Calculated properties

We ran HSE06+D3(BJ)//r²SCAN+rVV10 on a single Sb adatom on α-cristobalite SiO2(101) with 2.4 OSiMe3 and 2.4 OH per nm² (unreacted with the surface) (remark: the same calculation in r2SCAN+rVV10 missed its lab check; an atom lies within the surface) and found that its binding energy against the free atom (positive if bound) is 0.38 eV.